| Formula | Space group | System | Theory | Result |
|---|---|---|---|---|
| IrNi3Cu3Al | R3m, #160 | - | DFT-r2SCAN | density of electronic states g(E) within roughly 0.2 eV on either side of the Fermi level 0.746 states/eV per atom |
| Ba3Zn2Sn4 | C2/m, #12 | -1% isotropic strain within the (001) plane | DFT-HSE06 | density of electronic states g(E) within roughly 0.2 eV on either side of the Fermi level 0.207 states/eV per atom; strain energy 1.963 meV/atom; mean biaxial stress (tension positive) -0.932 GPa |
| WOCl2 | C2/m, #12 | under 1.5 GPa pressure | rev-vdW-DF2 | density of electronic states g(E) within roughly 0.2 eV on either side of the Fermi level 0.254 states/eV per atom |
| Au | - | - | DFT (LDA) | density of electronic states g(E) within roughly 0.2 eV on either side of the Fermi level 0.282 states/eV per atom; average v_F 13.46 10⁵ m/s |